* Ni₆GaAs [P4/mmm, tetragonal]: r2SCAN meta-GGA elastic constant (C11) 295 GPa, elastic constant (C12) 168 GPa, elastic constant (C13) 162 GPa, elastic constant (C33) 295 GPa, elastic constant (C44) 109 GPa, elastic constant (C66) 110 GPa
* ScTiS [P4/nmm, tetragonal]: r2SCAN meta-GGA elastic constant (C11) 169 GPa, elastic constant (C12) 98.5 GPa, elastic constant (C13) 48.9 GPa, elastic constant (C33) 183 GPa, elastic constant (C44) 67.0 GPa, elastic constant (C66) 108 GPa